Computed values

indium zinc oxide (amorphous, 1 In per 1 Zn), In atom (bonded to 6 O; to 5 O without the defect; 2.71 Å from the defect) at interstitial H (charge -1; as a hydroxyl; nearest metals In at 2.6 Å, In at 2.7 Å, In at 2.7 Å, Zn at 2.9 Å and Zn at 3.1 Å) / r2SCAN (remark: not checked against measurements; a learned potential made the glass; metals trap two of the electrons, and in HSE06 such forms are almost never as stable as charge +1; includes a lasting rearrangement of the glass; without the cell's charged background, about 0.2 eV higher per unit of positive charge; with the core hole its sign may differ) / In 1s binding energy shift without final-state effects, relative to the In average in the defect-free film: -0.17 eV / ΔEB(In 1s, initial state) with respect to the same site in the defect-free cell: -0.20 eV
C in Fd-3m, Au_{C}, q = -1, 2 unpaired spins / PBEsol (partly with r2SCAN force constants) + T-matrix (remark: not checked against measurements; leaves out scattering by the defect's spin or reorientation; rough, as its spin state depends on the k-points) / frequency of resonant phonon scattering: 2.9 THz
AlCl4(ads) on Al3Sc(111) with Al/Sc termination / rev-vdW-DF2 (remark: some starts fell apart, so it may be short-lived) / total net Bader charge summed over the adsorbate atoms: -0.89 e / Δφ on adsorption at 1.16 nm² per adsorbate: 0.85 eV / largest harmonic frequency of the adsorbed species: 549 cm⁻¹
Si(001) 2×1 surface without co-adsorbates, reaction AsH2* → AsH* + H* (decomposition of an adsorbed fragment; the group's H moves to a surface Si atom that is bonded to its site, and its As atom bonds to a surface Si atom that is bonded to its site) at neighbouring atoms of two dimers in one row (Si-AsH2 and Si-H), 2.36 nm² surface cell / RPBE//r2SCAN+rVV10 (remark: r2SCAN+rVV10 missed its lab check on barriers; a state with two lone dangling bonds may have a lower, spin-polarized form; the reference surface isn't in its lowest form) / ΔE‡: 0.35 eV / reverse activation energy: 0.57 eV
one Zn atom filling a single Co vacancy 0.9 Å beneath the Co/Si-terminated (100) facet of CoSi, Zn moves off-site on relaxation / RPBE on rescaled rev-vdW-DF2 geometries (remark: the same calculation in rev-vdW-DF2 missed its lab check on pure metals) / segregation energy relative to the equivalent site 4.3 Å below the surface (negative if this site is favored): -1.11 eV
Ti3Rh5 in Pbam, r²SCAN geometry, c < a < b setting / r2SCAN / average Fermi velocity: 3.62 ×10⁵ m/s
a-InGaZnO (In:Ga:Zn = 1:3:2), O atom (of a hydroxyl; neighbours Ga at 1.85 Å (which has 4 O), Zn at 2.00 Å (3 O); H at 0.983 Å; 0.98 Å from the defect) at interstitial H (charge -1; as a hydroxyl; nearest metals Ga at 2.5 Å, Zn at 2.5 Å, Ga at 2.6 Å, In at 3.0 Å and Zn at 3.4 Å) / r2SCAN (remark: such values missed their lab check; a learned potential made the glass; metals trap two of the electrons, and in HSE06 such forms are almost never as stable as charge +1) / ¹⁷O quadrupole coupling constant (C_Q): -6.15 MHz / ηQ: 0.84
HfO2 on InGa3Zn2O8 (both amorphous), Ga atom (bonded to 3 O at 1.82 to 1.84 Å and 1 N at 1.86 Å; bonded to the added N; 6.8 Å into the amorphous InGa3Zn2O8 from the interface) at an O vacancy with added N (charge -1; 6.2 Å into the amorphous InGa3Zn2O8 from the interface) in a stack / r2SCAN ΔSCF on HSE06 geometries (remark: atoms' shifts narrowly missed their lab check; one small model of the interface; includes a wider rearrangement of the stack) / Ga 2p core-level shift with respect to the mean binding energy in the interior of a-InGa3Zn2O8 without the defect: -0.83 eV
the reaction Ru(C2H5)Cp(CO)2* → Ru(cyclo[CCHCHCHCH])(C2H5)(CO)2* + H* on Ru(10-15) / harmonic transition-state theory on optB88-vdW//rev-vdW-DF2 (remark: the same calculation in rev-vdW-DF2 missed its lab check on barriers) / log10(kf/s⁻¹) at 200 °C: 8.6 / log10(kf/s⁻¹) at 300 °C: 9.3 / log10(kf/s⁻¹) at 400 °C: 9.7 / log10 of the reverse rate constant in s⁻¹ at 300 °C, per site at unit coverages: -4.2 / log10 of the reactive sticking coefficient at 300 °C: 0.0
zinc-blende SiGe, V_{Si}, an ordered alloy, charge -1, spin 3/2, about Td symmetry, nucleus: Si with 4 Ge at 2.40 to 2.41 Å, 4.76 Å from the atom with the most spin, mean of 12 alike / PBEsol on HSE06 geometries / atomic spin population (Voronoi partitioning): 0.002 electrons
hexagonal GeO2, V_{Ge}, charge -1, spin 1/2, about C1 symmetry, nucleus: O with 2 Ge at 1.73 to 1.91 Å, part of the defect, 3.87 Å from the atom with the most spin / HSE06 (remark: this charge is never the stable one) / ¹⁷O principal hyperfine coupling constant (smallest in magnitude): 0.17 MHz / intermediate-magnitude principal value of the ¹⁷O hyperfine tensor: 0.18 MHz / largest-magnitude principal value of the ¹⁷O hyperfine tensor: -0.30 MHz / core-polarization contribution to the ¹⁷O isotropic hyperfine coupling constant: 0.01 MHz
Ti-alloyed polar Pca2₁ ZrO2 with Ti on 6.25% of cation sites, (111)-oriented film at -3% epitaxial strain, biaxial, one Zr30Ti2O64 special quasirandom structure, uniform switching through the Pbcm phase, oxygen ions passing through the cation planes / PBEsol (remark: the same calculation in r2SCAN+rVV10 missed its lab check; real films switch at far lower fields) / homogeneous-switching coercive field from the path's steepest slope, forward: 12.1 MV/cm / backward-switching intrinsic Ec, from the steepest gradient of the energy–polarization path: 11.3 MV/cm
C40 NbSi2, relaxed using the r2SCAN functional / r2SCAN + Boltzmann transport with a constant mean free path (remark: this method missed its lab check; the mean Hall coefficient's sign depends on the scattering that is assumed) / weak-field ordinary Hall coefficient at 295 K with the magnetic field along the a axis: 1.18 ×10⁻¹⁰ m³/C / RH (ordinary, B → 0, B ∥ c, T = 295 K, negative if electron-like): 4.77 ×10⁻¹⁰ m³/C / ordinary ⟨RH⟩ (295 K, B → 0, orientation average): 2.37 ×10⁻¹⁰ m³/C
O vacancy with 2 added F atoms near the amorphous Al2O3/amorphous In3GaZn2O8 interface, z = 0.6 Å into amorphous In3GaZn2O8, with z = 0 at interface 2 / HSE06 (remark: one site in one model; a lower structure may be missing; not checked against measurements) / binding energy, positive = bound, referenced to 2 separate F interstitial atoms 5.9 Å into the amorphous In3GaZn2O8, at EF = EV(a-In3GaZn2O8): 2.28 eV / F binding energy, positive when bound, referenced to 2 separate F_i 5.9 Å into a-In3GaZn2O8, EF at mid-gap of a-In3GaZn2O8: 2.28 eV / F binding energy, positive when bound, referenced to 2 separate F_i 5.9 Å into a-In3GaZn2O8, EF at the CBM of a-In3GaZn2O8: 2.28 eV
gaseous TeCl(NEt2) / PBE0-D3(BJ) / Te-Cl bond length (central atom to ligand): 2.388 angstrom / Te-N bond length (central atom to ligand): 1.965 angstrom / partial charge on the central Te from IAO population analysis: 0.58 e / atoms-in-molecules (AIM) charge of the central Te atom: 0.89 e
indium gallium oxide (amorphous, 1 In per 5 Ga), Ga atom (bonded to 4 O at 1.80 to 1.91 Å), pristine, quenched model 2 / r2SCAN with semicore states (remark: such values missed their lab check; a learned potential made the glass) / C_Q (e²qQ/h) of ⁷¹Ga: 17.3 MHz